Simulation summary

1. C54-titanium disilicide, Nb atom occupying a Ti lattice site: DFT (PBEsol) (remark: not checked against measurements) algebraically smallest eigenvalue of P_ij, the elastic dipole tensor (positive if the crystal expands) 1.3 eV, middle principal value of the elastic dipole tensor P_ij (positive = expands the crystal) 1.5 eV, largest principal value of the elastic dipole tensor (positive for lattice expansion) 2.0 eV
2. oxygen vacancy with incorporated sulfur near the interface between amorphous Al2O3 and the amorphous InGaZnO4 beneath it, 1.2 Å from interface 1 on the amorphous Al2O3 side: HISS (remark: one site in one model; includes a wider rearrangement of the stack; a lower structure may be missing; not checked against measurements) binding energy of S relative to a free S atom (positive if bound), charge state +2 before and after binding 0.11 eV, binding energy E_b referenced to an isolated S atom, positive for a bound state, for the Fermi level at the valence band maximum of amorphous InGaZnO4 0.11 eV, binding energy with respect to atomic S (positive = exothermic binding) at E_F = E_V + E_g/2 of amorphous InGaZnO4 0.40 eV, S binding energy with E_F at the conduction band edge of a-InGaZnO4 (free-atom reference, positive = bound) 3.96 eV
3. gas-phase reaction MoCpEt(CO)3 + SiH4 → MoCpH(CO)3 + SiH3Et: ωB97M-V//PBE0-D3(BJ) (remark: not checked against measurements) 298 K reaction enthalpy -77.1 kJ mol⁻¹, reaction Gibbs free energy at 298 K and 1 bar -91 kJ mol⁻¹, reaction Gibbs free energy at 500 K and 1 bar -101 kJ mol⁻¹, reaction Gibbs free energy at 700 K and 1 bar -111 kJ mol⁻¹
4. reaction AlF3(g) + SiHCl3(g) → Al(SiCl3)F2(g) + HF(g): r²SCAN-D4//ωB97X-D3(BJ) (remark: not checked against measurements; the saddle lies below the separated products) enthalpy barrier at 298 K with respect to the free reactants on the singlet potential energy surface 151.2 kJ mol⁻¹